At the PBEsol on r2SCAN geometries level, Ti-site Ga in amorphous Ti42C17N41 (mean of the per-site values) (remark: not checked against measurements; a learned potential made the glass; some hops end in hardly any well; some hops differ from the host atom's; sites were chosen for an easy hop of the host's atom) shows an activation energy offset from titanium self-diffusion by vacancy hopping (migration energy difference minus vacancy binding energy) of -1.19 eV.